Simulation summary

## Pb3Zn2S5 (Cm), neutral S-on-Pb antisite (site 3 of 3), 30-atom cell, from the pure elements
r²SCAN+SOC results
remark: doubtful: it includes the strain energy of another functional's geometry
formation energy E$_{f}$: 2.15 eV

## LaCu4AsP2 (P4/nmm), neutral As vacancy, 32-atom cell, from the pure elements
r²SCAN+SOC results
remark: doubtful: it includes the strain energy of another functional's geometry
formation energy E$_{f}$: 2.11 eV

## Al1 As6 In5 (Pm), neutral arsenic self-interstitial, relative to the pure elements, supercell of 24 atoms
PBEsol+D3(BJ) results
remark: doubtful: it includes the strain energy of another functional's geometry
formation energy E$_{f}$: 2.35 eV

## Y6CuBi2 (P31m), neutral Bi interstitial, 27-atom cell, from the pure elements
PET-OMat-S (machine-learned potential) results
remark: doubtful
formation energy E$_{f}$: -0.26 eV

## La1 Si1 Zn1 (I-4m2), neutral vacancy on the lanthanum sublattice (next to 8 Si and 4 Zn), relative to the pure elements, supercell of 30 atoms
r²SCAN+SOC results
remark: doubtful: it includes the strain energy of another functional's geometry
formation energy E$_{f}$: 4.42 eV

## ordered Nb$_{2}$In$_{0.5}$Ga$_{0.5}$B (P-6m2), neutral gallium-on-indium antisite defect, relative to the pure elements, supercell of 32 atoms
rev-vdW-DF2 results
remark: doubtful: it includes the strain energy of another functional's geometry
formation energy E$_{f}$: -0.25 eV

## Au5 Sb3 (Pmm2), neutral vacancy on the antimony sublattice (site 1 of 3), supercell size: 32 atoms, chemical potential limit: Au-rich
optB88-vdW results
remark: doubtful: it includes the strain energy of another functional's geometry
formation energy E$_{f}$: -0.84 eV

## ordered Mg$_{0.5}$Zn$_{0.5}$In$_{2}$O$_{4}$ (R3m), neutral oxygen self-interstitial, relative to the pure elements, supercell of 28 atoms
r²SCAN+D3(BJ)-ATM results
formation energy E$_{f}$: 1.60 eV

## strontium hexafluorogermanate (SrGeF$_{6}$) (R-3), neutral vacancy on the germanium sublattice, relative to the pure elements, supercell of 32 atoms
HSE06 results
remark: doubtful: it includes the strain energy of another functional's geometry
formation energy E$_{f}$: 15.80 eV

## Cu5 Ti1 (F-43m), neutral vacancy on the titanium sublattice, supercell size: 24 atoms, chemical potential limit: Cu-rich
TM results
remark: doubtful: it includes the strain energy of another functional's geometry
formation energy E$_{f}$: 2.85 eV

## Bi1 Sb1 Se1 Te2, neutral selenium-on-tellurium antisite defect (site 1 of 4) in a sheet, relative to the pure elements, supercell of 20 atoms
r²SCAN results
formation energy E$_{f}$: -0.13 eV

## Ge3 Sb2 Se3 Te3 (P1), neutral vacancy on the germanium sublattice (site 2 of 3), relative to the pure elements, supercell of 33 atoms
HSE06 results
remark: doubtful: it includes the strain energy of another functional's geometry
formation energy E$_{f}$: 1.08 eV

## C1 Ga2 Mn2 Y1 (P4/mmm), neutral yttrium self-interstitial, relative to the pure elements, supercell of 24 atoms
r²SCAN results
formation energy E$_{f}$: 6.06 eV

## CaCo2SiGe (I4mm), neutral Ge vacancy, 25-atom cell, from the pure elements
PET-MAD-S 1.6 (machine-learned potential) results
formation energy E$_{f}$: 3.28 eV

## Ir4 Pd1 Y5 (P4/mmm), neutral vacancy on the iridium sublattice (site 1 of 2), relative to the pure elements, supercell of 40 atoms
MS-PBEl results
remark: doubtful: it includes the strain energy of another functional's geometry
formation energy E$_{f}$: 1.00 eV

## Ge3 Ni1 Pt4 Sr2 (P-4m2), neutral nickel-on-platinum antisite defect (site 3 of 3), relative to the pure elements, supercell of 30 atoms
PBEsol results
formation energy E$_{f}$: 0.76 eV